First-principles data

polar orthorhombic ZrO$_{2}$ (space group 29) with cation-site Gd at 6.25% and compensating O vacancies on 1.56% of the O sublattice, (001)-oriented film at 0% epitaxial strain, biaxial, one Zr$_{30}$Gd$_{2}$O$_{63}$ special quasirandom structure, uniform switching in which polar layers become spacers and vice versa by DFT (LDA) (remark: not checked against measurements) => switching barrier 19.7 meV per formula unit, energy of the reversed state relative to the start, with the dopants left in place 9.0 meV per formula unit, spontaneous polarization (half the charge switched along c) 49.4 μC/cm²
polar orthorhombic ZrO$_{2}$ (space group 29) with cation-site Co at 3.12% and compensating O vacancies on 1.56% of the O sublattice, stress-free, one Zr$_{31}$CoO$_{63}$ SQS, homogeneous ferroelectric reversal along the tetragonal-mediated path by r²SCAN+rVV10 (remark: not checked against measurements) => switching barrier 30.8 meV per formula unit, energy of the reversed state relative to the start, with the dopants left in place 8.4 meV per formula unit, spontaneous polarization (half the charge switched along c) 49.3 μC/cm²
polar orthorhombic (Pca21) Hf0.5Zr0.5O2 with Pb on 6.25% of the cation sites and compensating vacancies on 3.12% of the O sites, stress-free, one quasi-random Hf15Zr15Pb2O62 cell, uniform polarization reversal with oxygen crossing the cation planes, through Pbcm by r²SCAN+rVV10 (remark: not checked against measurements) => switching barrier 130.4 meV per formula unit, energy of the reversed state relative to the start, with the dopants left in place 1.4 meV per formula unit, spontaneous polarization (half the charge switched along c) 63.5 μC/cm²
o-HfO$_{2}$ (Pca2₁, polar), (011) film, equibiaxial strain +1%, lowest known unconstrained path from this search for polarization switching in 32 f.u. by HSE06 on r²SCAN+rVV10 geometries (remark: not checked against measurements; the saddle is unconfirmed) => switching barrier 42.3 meV per formula unit
polar orthorhombic (Pca21) Hf0.5Zr0.5O2 with Si on 6.25% of the cation sites, (001) film at -2% biaxial strain, one quasi-random Hf15Zr15Si2O64 cell, uniform polarization reversal through the tetragonal structure by HSE06 on r²SCAN+rVV10 geometries (remark: not checked against measurements) => switching barrier 36.8 meV per formula unit
Ge-doped wurtzite AlN with Ge on 6.25% of cation sites and charge-compensating vacancies on 2.08% of cation sites, zero stress, single Al$_{44}$Ge$_{3}$N$_{48}$ SQS, homogeneous polarization switching via the nonpolar h-BN-like phase by HSE06 on r²SCAN+rVV10 geometries (remark: not checked against measurements) => switching barrier 224.5 meV per formula unit
wurtzite Al0.75Sc0.25N with Ge on 12.5% of the cation sites and compensating vacancies on 4.17% of the cation sites, stress-free, one quasi-random Al28Sc12Ge6N48 cell, lowest unconstrained path found for polarization reversal in 48 formula units by DFT (LDA) (remark: not checked against measurements) => switching barrier 59.9 meV per formula unit
HfO$_{2}$:(Gd,Nb) in the polar Pca2₁ phase, on 6.25% and 6.25% of cation sites respectively, stress-free, one Hf$_{28}$Gd$_{2}$Nb$_{2}$O$_{64}$ SQS, homogeneous ferroelectric reversal along the tetragonal-mediated path by DFT-PBEsol (remark: not checked against measurements; probably an upper bound) => switching barrier 58.8 meV per formula unit